tetragonal ScFeGa5 (space group P4/mmm, No. 123) was studied in DFT-r2SCAN, where its largest atomic moment equals 1.98 μB, its magnetisation equals 0.00 T, its size of the spin polarisation at Fermi level equals 0.0 % and its lead of parallel spins over the best other order equals -202.4 meV per magnetic atom.

rhombohedral ZrTi4N5 (space group R-3m, No. 166) was studied in DFT-PBE, where its computed band gap equals 0.00 eV.

Within DFT-r2SCAN, rhombohedral BaMnS6 (space group R-3, No. 148) is found to have a formation energy of -0.90 eV/atom.

Within HSEsol, trigonal CsNaCdTe2 (space group P3m1, No. 156) is found to have a volume of 37.0 Å³/atom.